- amorphous InGaZnO4 of low density (4.75 g/cm³), O atom (bonded to 2 In and 1 Ga; 3.19 Å from the defect) at an O vacancy (charge 0; the missing O was bonded to 3 In and 1 Ga; nearest metals In at 1.6 Å, In at 2.2 Å, In at 2.5 Å, Ga at 2.6 Å and Zn at 3.4 Å): LAK on r2SCAN geometries (remark: such values missed their lab check; a learned potential made the glass) oxygen-17 quadrupolar coupling C_Q 4.47 MHz
- polar o-Hf<sub>0.5</sub>Zr<sub>0.5</sub>O<sub>2</sub> with 6.25% of the cations replaced by Sc and 1.56% of the O sites left vacant as compensation, one Hf<sub>15</sub>Zr<sub>15</sub>Sc<sub>2</sub>O<sub>63</sub> quasi-random supercell as a single-domain (001) film, equibiaxial strain of -2%, Voigt axes set with 1 on the long axis and 3 on the polarization vector counted from the fluorite structure: r2SCAN+rVV10 (remark: not checked against measurements) stiffness tensor element c<sub>44</sub> 89 GPa, stiffness tensor element c<sub>55</sub> 97 GPa, stiffness tensor element c<sub>66</sub> 138 GPa
- t-ZrO<sub>2</sub>:Be (P42/nmc) with 3.12% Be on the cation sublattice and 1.56% charge-compensating V_O on the O sublattice, epitaxial constraint: polar phase (111), biaxial strain -2%, orientation of lowest energy for this phase, 1 SQS, Zr<sub>31</sub>BeO<sub>63</sub>: DFT (LDA) (remark: not checked against measurements) one third of the trace of the optical dielectric tensor 5.48
- bare Mo(110), reaction thiophene → C4H4S* (with its ring open), 1.12 nm² cell: RPBE//r2SCAN+rVV10 (remark: r2SCAN+rVV10 missed its lab check on barriers; the saddle may be that of another motion) activation energy E<sub>a</sub> referenced to the adsorbed state 0.01 eV, transition-state energy relative to the separated reactants -1.17 eV
- non-crystalline In–Ga–Zn oxide with [In]:[Ga]:[Zn] = 5:1:6, In atom (bonded to 6 O at 2.10 to 2.31 Å), pristine structure from quench run 4: DFT (r2SCAN) (remark: such values missed their lab check, which had only other elements; a learned potential made the glass) indium-115 quadrupolar coupling C_Q 140 MHz, quadrupolar asymmetry 0.66
- cubic CeO2, substitutional Ge impurity at the Ce site: DFT (r2SCAN) nearest-neighbour Ge–O distance, charge state 0 1.84 Å, off-centre displacement of the Ge atom at charge 0 0.00 Å
- 4H-silicon carbide (P6<sub>3</sub>mc), H interstitial (H<sub>i</sub>), ground-state configuration in each charge state: DFT (r2SCAN) (remark: not checked against measurements) relaxation volume in charge state -1 with the Fermi level at the valence band maximum 2.6 Å^3, V<sub>rel</sub> (q = -1, E<sub>F</sub> = CBM) 2.2 Å^3, dΔE_f/dε for (001) in-plane biaxial strain (positive in tension), q = -1, ε<sub>F</sub> = 0 at the VBM -29 meV/%, rate of change of formation energy with axial tensile strain, stress applied along [100] only, charge -1, electron chemical potential at the valence band maximum -12 meV/%
- the Os vacancy on Si-terminated CsCl-type OsSi(111), ideal cut, lowest-energy termination: PBEsol + transition-state theory with r2SCAN vibrations (remark: the same calculation in r2SCAN missed its lab check on pure metals' adatoms; a lower path may exist; this ideal face wouldn't be stable in equilibrium) log10 D of the defect itself, not weighted by its concentration, in cm²/s at 300 °C -29.7, log10 of the surface diffusion coefficient for mass transport times layer thickness, δD_s in cm³/s, at 100 °C for the stoichiometric crystal -66.3, log10 of the surface diffusion coefficient for mass transport times layer thickness, δD_s in cm³/s, at 300 °C for the stoichiometric crystal -47.2, log10 of the surface diffusion coefficient for mass transport times layer thickness, δD_s in cm³/s, at 400 °C for the stoichiometric crystal -41.9
- gaseous SiCl⁺, singlet, cation of: chlorosilylidyne radical: ωB97X-D3(BJ) zero-point energy 0.043 eV, harmonic vibrational wavenumber 689 1/cm
- Mo(CH3C(CH2)(CH3)N)((CH3)3CN)(N(CH3)2)2 adsorbed on Mo/N-terminated β-Mo2N(001): r2SCAN+rVV10//rev-vdW-DF2 (remark: the same calculation in rev-vdW-DF2 missed its lab check) formation energy referenced to solid Mo and gas-phase CH<sub>4</sub>, NH<sub>3</sub> and H<sub>2</sub> 6.08 eV
- gaseous TaCl2(NMe2)3: PBE0-D3(BJ) dipole moment 5.45 D, ε<sub>HOMO</sub> -6.58 eV, theoretical E<sub>gap</sub> (HOMO-LUMO) 5.34 eV, zero-point correction 654.1 kJ/mol, standard-state entropy at 298 K 588 J/(mol K), harmonic ν̃ of the most intense IR band 989 1/cm
- organosilicate glass (SiCOH) with CH3/Si = 2/3 (Si<sub>27</sub>C<sub>18</sub>O<sub>45</sub>H<sub>54</sub> model), one HF molecule, lowest-energy interstitial site of one cell, centre 2.59 Å from the nearest pristine host atom, shortest contact with the host H···O 1.72 Å: PBE0-D3(BJ) on r2SCAN+rVV10 geometries (remark: not checked against measurements; the glass is a bond-switching model) solution energy E<sub>sol</sub> (gas-phase reference, negative = bound) -0.51 eV
- two-atom system of uncharged Mg and Pb in free space, lowest electronic state identified: scalar-relativistic r2SCAN HOMO energy at 0.25 Å -3.67 eV, HOMO energy at 0.3 Å -3.67 eV, HOMO energy at 0.35 Å -6.71 eV, HOMO energy at 0.4 Å -7.47 eV, HOMO energy at 0.45 Å -7.16 eV, HOMO energy at 0.5 Å -6.40 eV
- clean TiN(100), bis(ethylbenzene)molybdenum adsorbed on a full inhibitor layer of pyridine (bound by pyridine → C5H4N* + ½ H2; 4.5 per nm²), less one molecule per cell,, slab cell with a surface area of 1.78 nm²: r2SCAN+rVV10 shortest H···H distance between the molecule and an inhibitor 2.20 Å, Mo height of the precursor above the pristine layer's top heavy atom 3.6 Å, net Bader charge on the adsorbed molecule 0.00 e
- cassiterite (stannic oxide), Sn-site vacancy (VSn), charge -1, spin 1/2, about C1 symmetry, nucleus: O with 1 O at 1.31 Å and 2 Sn at 2.25 to 2.26 Å, 1.31 Å from the atom with the most spin: r2SCAN on HSE06 geometries (remark: the state is in doubt; in a test radical the isotropic part was over 25% off the all-electron value) ¹⁷O isotropic hyperfine coupling constant -53.6 MHz, ¹⁷O anisotropic HFCC A<sub>aniso</sub> (A∥ = A<sub>iso</sub> + 2A_aniso) -60.3 MHz
- intermediate in the aqueous cleavage of the Ge-O bond of GeH2(GeH3)-OH (a cluster model of germanium) by HF, 3 further explicit waters, etchant at 1 mol/L, associative path; at this point: adduct: ωB97M-V/SMD//B3LYP-D4 WBI(Ge–O_leaving) 0.20, central Ge atomic charge (IAO) 0.71 e, partial charge on the leaving oxygen from intrinsic atomic orbital analysis -0.75 e, Wiberg bond index (WBI) for the new Ge-F bond 0.46
- two-atom system of uncharged He and Tl in free space, lowest potential curve found, separated-atom asymptote set to zero: scalar-relativistic CCSD(T) (remark: not checked against measurements) E<sub>int</sub> at R = 0.1 Å 9836.2 eV, E<sub>int</sub> at R = 0.125 Å 6694.4 eV, E<sub>int</sub> at R = 0.15 Å 4758.2 eV, E<sub>int</sub> at R = 0.2 Å 2643.7 eV, E<sub>int</sub> at R = 0.25 Å 1632.9 eV, E<sub>int</sub> at R = 0.3 Å 1084.4 eV
- titanium monosilicide (TiSi) (Pnma), freestanding [001]-oriented nanowire, 0.82 nm in diameter,, 18 atoms/cell, cell formula Ti<sub>9</sub>Si<sub>9</sub>: PBEsol on rescaled r2SCAN geometries (remark: not checked against measurements) E − E<sub>bulk</sub> per atom at 0 K 0.966 eV per atom, excess energy normalized by the nominal surface area at 0 K 2.18 J m⁻²
- clean Ru(0001) surface, reaction SiMe3(NHSiMe3) → C6H18NSi2* + H* (by C-H scission; SiMe3(NHSiMe3) = hexamethyldisilazane), surface cell area 1.01 nm², p = 10 Pa: transition-state theory on r2SCAN+rVV10 (remark: this method missed its lab check on sticking probabilities; with estimated vibrations) activation energy for reaction out of the adsorbed state from the Arrhenius equation at 250 °C 0.16 eV, base-10 logarithm of the Arrhenius A factor for reaction from the adsorbed precursor state in s⁻¹ at 250 °C 10.6, lg(k/s⁻¹) for the reaction starting from the adsorbed state, 250 °C 9.1, common logarithm of the rate coefficient for the reverse process (per second) at 250 °C 0.0, log10 of the reactive uptake coefficient at 250 °C 0.0
- reaction 3 Al(CH3)3(g) + NiCl2(g) → NiAl(s) + 2 Al(CH3)2Cl(g) + 5 CH3(g): ωB97M(2) with measured sublimation enthalpies and rev-vdW-DF2's formation energy of the solid (remark: the same calculation in ωB97M-V missed its lab check) 298 K reaction enthalpy 4.01 eV
- rutile-type TiO<sub>2</sub> with 1 Si substituted for Ti per 8 formula units, pseudomorphic (110) layer, equibiaxial strain +2%, crystal symmetry P1: DFT (LDA) (remark: not checked against measurements; for one orientation of the dopants) strain energy referenced to the fully relaxed, stress-free cell 41.9 meV per formula unit, average biaxial stress (+ tensile, − compressive) 9.8 GPa
- atomic N adsorbed on Al/Sc-terminated Al3Sc(111): rev-vdW-DF2 (remark: this method missed its lab check) formation energy referenced to gas-phase NH<sub>3</sub> and H<sub>2</sub> -0.36 eV
- OH- and NH-terminated β-Si<sub>3</sub>N<sub>4</sub>(0001) (6.0 OH/nm², 6.0 NH/nm²), reaction O-H* + HfI4 → O-HfI3* + HI, slab cell with a surface area of 1.50 nm²: optB88-vdW//r2SCAN+rVV10 (remark: not checked against measurements; the slab has a lower form) reaction energy from the separated reactants to the adsorbed products -0.95 eV, overall energy change of reaction from isolated reactants to isolated products -0.48 eV, reaction energy for desorption of the gaseous product 0.47 eV
- α-cristobalite SiO<sub>2</sub>(101) at a surface fluorine density of 4.9 nm⁻², etch step (*O)SiF3 + CH3F(g) → *OCH3 + SiF4(g) (CH3F breaking the last Si-O back bond; once the site has reacted with 2 HF), A = 1.63 nm² per surface cell: HSE06-D3(BJ)//r2SCAN+rVV10 (remark: not checked against measurements) adsorption energy E<sub>ads</sub> prior to reaction, with negative values for exothermic adsorption -0.36 eV, ΔE<sub>r</sub> from isolated reactants to desorbed products -0.24 eV, final-state energy before desorption, relative to the separated reactants -0.42 eV, desorption energy of the gaseous reaction product 0.18 eV
- Si-O bond-breaking reaction between the SiON model cluster Si(NH<sub>2</sub>)<sub>3</sub>-OSiH<sub>3</sub> and water in aqueous solution, in neat water with 3 additional explicit waters, associative route: PBE0-D3(BJ)/SMD//B3LYP-D4 (remark: this method missed its lab check) ΔG(TS4) vs. separated reactants (Si-O formation, 25 °C) 48.1 kJ/mol, ΔG of adduct intermediate IM4 with respect to the separate reactants at 25 °C -13.3 kJ/mol, ΔG of TS5 (Si–O cleavage) vs. separated reactants at 25 °C 32.3 kJ/mol, G(product complex) − G(separated reactants) at 25 °C -24.9 kJ/mol
- o-zirconium ruthenium phosphide, at the r2SCAN equilibrium geometry, lattice constants ordered b < a < c: DFT-PBEsol ⟨v<sub>F</sub>⟩ 2.90 ×10⁵ m/s
- Ti interstitial inside the layer of free-standing monolayer 2H-WS<sub>2</sub>: hybrid DFT (HSE06) (remark: the same atoms are lower as another defect; such values missed their lab check) ε(+/0) − E<sub>v</sub> 0.35 eV, E<sub>c</sub> − ε(+/0) 2.01 eV, position of the +1/0 defect transition level relative to E<sub>vac</sub> -5.76 eV, ε(0/-) − E<sub>v</sub> 1.75 eV, E<sub>c</sub> − ε(0/-) 0.62 eV, position of the 0/-1 defect transition level relative to E<sub>vac</sub> -4.37 eV
- polar o-Hf<sub>0.5</sub>Zr<sub>0.5</sub>O<sub>2</sub> with 6.25% of the cations replaced by La and 1.56% of the O sites left vacant as compensation, zero external stress, random alloy modelled by one Hf<sub>15</sub>Zr<sub>15</sub>La<sub>2</sub>O<sub>63</sub> SQS: DFT-PBEsol ⟨ε^S⟩, static relative permittivity 25.2, static dielectric constant for E ∥ a (long axis), clamped cell 22.2, static dielectric constant along b at fixed strain 26.7, static dielectric constant along the polar c axis at fixed strain 26.6
- dimer-reconstructed Si(100)-(2×1) surface with each dimer atom capped by one H, etch step (*Si)2(*SiH)Si(OH) + H2O(g) + H2O(g) → (*Si)2Si(OH)2 + *SiH2 + H2O(g) (H2O breaking the Si-Si dimer bond, with a second H2O as the proton's relay), A = 1.18 nm² per surface cell: ωB97M-V//r2SCAN+rVV10 (remark: not checked against measurements) total adsorption energy of both molecules before reaction, negative if bound -0.83 eV, ΔE<sub>r</sub> from isolated reactants to desorbed products -1.16 eV, final-state energy before desorption, relative to the separated reactants -1.41 eV, desorption energy of the gaseous reaction product 0.25 eV
- MeOH adsorbed on amorphous Si2N2O with 1.7 NH2, 3.4 OH and 3.4 NH per nm², undissociated, 0.85 molecules/nm²: r2SCAN+rVV10 (remark: one small patch, and a learned potential made the glass; the surface is metastable, as it has a lower form) distortion energy of the surface on adsorption 0.17 eV, E(adsorbate in adsorbed geometry) − E(relaxed free adsorbate) 0.03 eV, interaction energy of the strained adsorbate and surface in the distortion/interaction analysis -1.16 eV, nonlocal dispersion contribution to the adsorption energy -0.15 eV, ΔZPE_ads 0.06 eV, highest-frequency harmonic mode of the adsorbate 3196 1/cm
- non-crystalline In-Zn oxide of metal composition In:Zn = 1:1, H atom (of a hydroxyl; nearest O at 1.007 and 1.60 Å; its O has In at 2.20 Å (which has 4 O), In at 2.24 Å (6 O), In at 2.27 Å (5 O)) at interstitial H (charge -1; as a hydroxyl; nearest metals Zn at 2.3 Å, In at 2.5 Å, In at 2.6 Å, In at 2.8 Å and In at 2.8 Å): LAK on r2SCAN geometries (remark: such values missed their lab check, which had only other elements; a learned potential made the glass; metals trap two of the electrons, and in HSE06 such forms are almost never as stable as charge +1; includes a lasting rearrangement of the glass) ²H quadrupolar coupling constant (C_Q) 0.171 MHz, quadrupolar asymmetry 0.08
- gas-phase reaction between SiH<sub>2</sub>Cl<sub>2</sub> and SiCl<sub>3</sub> yielding SiH<sub>2</sub>Cl and SiCl<sub>4</sub> by abstraction: ωB97M-V//ωB97X-D3(BJ) transmission coefficient κ (Eckart tunneling, highest TS, 100 °C) 1.1, transmission coefficient κ (Eckart tunneling, highest TS, 200 °C) 1.1, transmission coefficient κ (Eckart tunneling, highest TS, 300 °C) 1.1, transmission coefficient κ (Eckart tunneling, highest TS, 400 °C) 1